First-principles data

Calculations on Y3CdC (Pm-3m) with r2SCAN+rVV10 yield a crystallographic density D$_{x}$ of 5.46 g/cc, a formation energy ΔE$_{cp}$ relative to the most competing phases of 6 meV per atom, an E$_{coh}$ of 4.86 eV/atom and a total DOS at the Fermi energy of 0.57 per eV per atom. With r²SCAN, we obtain for CaLuPd$_{2}$ (Fm$\bar{3}$m) a crystallographic density D$_{x}$ of 8.68 g/cc, a formation energy ΔE$_{cp}$ relative to the most competing phases of 52 meV per atom, an E$_{coh}$ of 4.44 eV/atom and a total DOS at the Fermi energy of 0.47 per eV per atom. With r2SCAN+rVV10, we obtain for Cs$_{2}$Sn$_{2}$O$_{3}$ (R$\bar{3}$m) a crystallographic density D$_{x}$ of 5.16 g/cc, a formation energy ΔE$_{cp}$ relative to the most competing phases of 16 meV per atom and an E$_{coh}$ of 4.05 eV/atom. Experiment gives Cs2Sn2O3 (orthorhombic, Pnma) a density of 4.84 g/cm³. With r2SCAN+rVV10, we obtain for rock-salt YSe (Fm$\bar{3}$m) a crystallographic density D$_{x}$ of 5.90 g/cc, a formation energy ΔE$_{cp}$ relative to the most competing phases of -37 meV per atom, an E$_{coh}$ of 5.56 eV/atom and a total DOS at the Fermi energy of 0.49 per eV per atom.